First-principles data

| compound | space group | method | result |
|---|---|---|---|
| tetragonal Hf2VPtN | P4/mmm, #123 | r²SCAN | electrons per atom (filled shells, N 2p) 4.1; band centre from the Fermi level (filled shells, N 2p) -5.69 eV |
| monoclinic RbTaOBr2Cl2 | C2, #5 | r2SCAN+rVV10 | electrons per atom (filled shells, Br 4p) 5.4; band centre from the valence band top (filled shells, Br 4p) -1.30 eV; electrons per atom (filled shells, Cl 3p) 5.4; band centre from the valence band top (filled shells, Cl 3p) -2.09 eV |
| Li3VO4·8H2O | P1 | r2SCAN+rVV10 | electrons per atom (filled shells, V 3d) 2.9; band centre from the valence band top (filled shells, V 3d) -2.27 eV; electrons per atom (filled shells, O 2p) 5.0; band centre from the valence band top (filled shells, O 2p) -2.76 eV; electrons per atom (filled shells, H 1s) 0.4; band centre from the valence band top (filled shells, H 1s) -6.38 eV |
| monoclinic AcGaHfO5 | C2/c, #15 | r²SCAN | electrons per atom (filled shells, Ac 5f) 0.4; band centre from the valence band top (filled shells, Ac 5f) -1.72 eV; electrons per atom (filled shells, Hf 5d) 1.7; band centre from the valence band top (filled shells, Hf 5d) -2.61 eV; electrons per atom (filled shells, O 2p) 4.9; band centre from the valence band top (filled shells, O 2p) -1.69 eV |
| LaY2Cu2Ga2 | R-3m | r²SCAN | electrons per atom (filled shells, Cu 3d) 9.7; band centre from the Fermi level (filled shells, Cu 3d) -3.13 eV; electrons per atom (filled shells, Ga 4s) 1.2; band centre from the Fermi level (filled shells, Ga 4s) -6.42 eV; electrons per atom (filled shells, Ga 4p) 2.7; band centre from the Fermi level (filled shells, Ga 4p) -1.81 eV |
| tetragonal SrV4O9 | P4/n, #85 | r2SCAN+U | electrons per atom (filled shells, V 3d) 3.0; band centre from the valence band top (filled shells, V 3d) -3.37 eV; electrons per atom (filled shells, O 2p) 4.9; band centre from the valence band top (filled shells, O 2p) -3.89 eV |
| tetragonal Ni2ZnGe | P4/mmm, #123 | r²SCAN | electrons per atom (filled shells, Ge 4p) 3.3; band centre from the Fermi level (filled shells, Ge 4p) -4.90 eV |
| C19H14FN3O3 | P-1 | r2SCAN+rVV10 | electrons per atom (filled shells, N 2p) 2.9; band centre from the valence band top (filled shells, N 2p) -4.96 eV; electrons per atom (filled shells, F 2p) 5.3; band centre from the valence band top (filled shells, F 2p) -5.71 eV |
| monoclinic Ba3ZnIn | P21/c, #14 | r²SCAN | electrons per atom (filled shells, In 5p) 3.2; band centre from the Fermi level (filled shells, In 5p) -1.15 eV |
| cubic K2AgFeF6 | Fm-3m, #225 | r2SCAN+U | electrons per atom (filled shells, K 3p) 6.0; band centre from the valence band top (filled shells, K 3p) -12.94 eV; electrons per atom (filled shells, Ag 4d) 9.9; band centre from the valence band top (filled shells, Ag 4d) -1.18 eV; electrons per atom (filled shells, Fe 3d) 5.5; band centre from the valence band top (filled shells, Fe 3d) -6.89 eV |
| monoclinic Ir2ZnIn2 | C2/c, #15 | r²SCAN | electrons per atom (filled shells, Ir 5d) 8.2; band centre from the Fermi level (filled shells, Ir 5d) -2.47 eV; electrons per atom (filled shells, Zn 3d) 9.9; band centre from the Fermi level (filled shells, Zn 3d) -7.23 eV; electrons per atom (filled shells, In 5s) 1.2; band centre from the Fermi level (filled shells, In 5s) -5.99 eV |
| rhombohedral Ba2Mg12Ag5 | R-3m, #166 | r²SCAN | electrons per atom (filled shells, Ba 5p) 6.0; band centre from the Fermi level (filled shells, Ba 5p) -13.84 eV; electrons per atom (filled shells, Ag 4d) 9.9; band centre from the Fermi level (filled shells, Ag 4d) -5.14 eV |
| rhombohedral LaMgAg4Zn2 | R-3m, #166 | r²SCAN | electrons per atom (filled shells, Zn 3d) 10; band centre from the Fermi level (filled shells, Zn 3d) -7.47 eV |
| La2Pd4CuP3 | P-4m2 | r²SCAN | electrons per atom (filled shells, La 5d) 2.2; band centre from the Fermi level (filled shells, La 5d) -2.86 eV; electrons per atom (filled shells, La 4f) 0.2; band centre from the Fermi level (filled shells, La 4f) -2.23 eV; electrons per atom (filled shells, Pd 4d) 9.2; band centre from the Fermi level (filled shells, Pd 4d) -3.68 eV |
| orthorhombic Cs2UO2(P2O7) | Pmmn, #59 | r²SCAN | electrons per atom (filled shells, P 3p) 1.1; band centre from the valence band top (filled shells, P 3p) -4.90 eV; electrons per atom (filled shells, O 2p) 4.8; band centre from the valence band top (filled shells, O 2p) -2.52 eV |
| orthorhombic Ti3Nb2Ir | Cmmm, #65 | r²SCAN | electrons per atom (filled shells, Ti 3d) 2.8; band centre from the Fermi level (filled shells, Ti 3d) -1.63 eV; electrons per atom (filled shells, Nb 4d) 4.5; band centre from the Fermi level (filled shells, Nb 4d) -1.58 eV; electrons per atom (filled shells, Ir 5d) 7.9; band centre from the Fermi level (filled shells, Ir 5d) -3.42 eV |
| SrEu2SbBr3 | P4/mmm | r2SCAN+rVV10 | electrons per atom (filled shells, Sb 5p) 4.3; band centre from the Fermi level (filled shells, Sb 5p) -2.19 eV; electrons per atom (filled shells, Br 4p) 5.5; band centre from the Fermi level (filled shells, Br 4p) -5.10 eV |
| In2(BF4)F | Cm | r2SCAN+rVV10 | electrons per atom (filled shells, F 2p) 5.5; band centre from the valence band top (filled shells, F 2p) -6.25 eV |
| tetragonal LiAmF4 | I41/a, #88 | r²SCAN | electrons per atom (filled shells, Am 6d) 0.9; band centre from the valence band top (filled shells, Am 6d) -5.57 eV; electrons per atom (filled shells, Am 5f) 6.2; band centre from the valence band top (filled shells, Am 5f) -0.35 eV; electrons per atom (filled shells, F 2p) 5.6; band centre from the valence band top (filled shells, F 2p) -4.81 eV |
| monoclinic C14H4Cl2N2O6 | P21/c, #14 | r2SCAN+rVV10 | electrons per atom (filled shells, N 2p) 1.9; band centre from the valence band top (filled shells, N 2p) -7.74 eV; electrons per atom (filled shells, Cl 3p) 5.0; band centre from the valence band top (filled shells, Cl 3p) -2.55 eV |
| ZnMn2F6 | Pnnm | r2SCAN+U | electrons per atom (filled shells, Zn 3d) 10; band centre from the valence band top (filled shells, Zn 3d) -4.39 eV; electrons per atom (filled shells, Mn 3d) 5.1; band centre from the valence band top (filled shells, Mn 3d) -1.55 eV; electrons per atom (filled shells, F 2p) 5.8; band centre from the valence band top (filled shells, F 2p) -4.26 eV |
| triclinic C11H10ClNO2S | P-1, #2 | r2SCAN+rVV10 | electrons per atom (filled shells, C 2p) 2.7; band centre from the valence band top (filled shells, C 2p) -4.39 eV; electrons per atom (filled shells, H 1s) 0.7; band centre from the valence band top (filled shells, H 1s) -5.21 eV; electrons per atom (filled shells, O 2p) 4.5; band centre from the valence band top (filled shells, O 2p) -3.50 eV |
| monoclinic Li3V(HPO4)(PO4)(OH) | C2/m, #12 | r2SCAN+U | electrons per atom (filled shells, V 3d) 3.1; band centre from the valence band top (filled shells, V 3d) -2.14 eV; electrons per atom (filled shells, H 1s) 0.3; band centre from the valence band top (filled shells, H 1s) -8.86 eV; electrons per atom (filled shells, P 3p) 1.1; band centre from the valence band top (filled shells, P 3p) -6.61 eV |
| tetragonal Pd5Sn7 | I4mm, #107 | r²SCAN | electrons per atom (filled shells, Pd 4d) 9.3; band centre from the Fermi level (filled shells, Pd 4d) -3.81 eV; electrons per atom (filled shells, Sn 5s) 1.5; band centre from the Fermi level (filled shells, Sn 5s) -7.56 eV; electrons per atom (filled shells, Sn 5p) 2.5; band centre from the Fermi level (filled shells, Sn 5p) -3.67 eV |
| orthorhombic K2NaInP2 | Ibam, #72 | r2SCAN+rVV10 | electrons per atom (filled shells, K 3p) 6.0; band centre from the valence band top (filled shells, K 3p) -14.45 eV; electrons per atom (filled shells, In 5s) 1.0; band centre from the valence band top (filled shells, In 5s) -5.61 eV; electrons per atom (filled shells, In 5p) 1.9; electrons per atom (filled shells, P 3p) 4.4 |
| Cu2InAlS4 | I-4 | r²SCAN | electrons per atom (filled shells, S 3p) 4.8; band centre from the valence band top (filled shells, S 3p) -4.10 eV |
| MgBi2 | C2/m | r2SCAN+rVV10 | electrons per atom (filled shells, Bi 6s) 1.9; band centre from the Fermi level (filled shells, Bi 6s) -10.90 eV; electrons per atom (filled shells, Bi 6p) 3.5; band centre from the Fermi level (filled shells, Bi 6p) -2.63 eV |
| monoclinic Sc6P2OS3 | C2/m, #12 | r²SCAN | electrons per atom (filled shells, S 3p) 4.8; band centre from the Fermi level (filled shells, S 3p) -5.24 eV |
| β-copper tetraiodomercurate | - | r2SCAN+rVV10 | electrons per atom (filled shells, Cu 3d) 9.9; band centre from the valence band top (filled shells, Cu 3d) -1.42 eV; electrons per atom (filled shells, Hg 5d) 10; band centre from the valence band top (filled shells, Hg 5d) -7.26 eV; electrons per atom (filled shells, I 5p) 5.4; band centre from the valence band top (filled shells, I 5p) -3.17 eV |
| tetragonal LaNbSn | P4/nmm, #129 | r²SCAN | electrons per atom (filled shells, La 5d) 2.2; band centre from the Fermi level (filled shells, La 5d) -1.49 eV; electrons per atom (filled shells, La 4f) 0.1; band centre from the Fermi level (filled shells, La 4f) -1.08 eV; electrons per atom (filled shells, Nb 4d) 4.2; band centre from the Fermi level (filled shells, Nb 4d) -1.38 eV |
| orthorhombic TaNiRuIr | Pmmm, #47 | r²SCAN | electrons per atom (filled shells, Ir 5d) 7.9; band centre from the Fermi level (filled shells, Ir 5d) -3.62 eV |
| tetragonal ZrNb2Tc3 | P4/mmm, #123 | r²SCAN | electrons per atom (filled shells, Zr 4d) 3.0; band centre from the Fermi level (filled shells, Zr 4d) -2.19 eV; electrons per atom (filled shells, Nb 4d) 4.1; band centre from the Fermi level (filled shells, Nb 4d) -2.65 eV; electrons per atom (filled shells, Tc 4d) 6.2; band centre from the Fermi level (filled shells, Tc 4d) -2.22 eV |